Simulation summary

1. V2LuO6 in P-1, No. 2, absolute temperature 600 K: r²SCAN+U cubic forces at classical thermal displacements percent of harmonic 21, four phonon percent of heat carrying phonons scattering 12, tunnelling percent of conductivity 27
2. C24H20BCs in I-42m, No. 121: r²SCAN and r²SCAN+rVV10 highest polar longitudinal frequency 3163 cm-1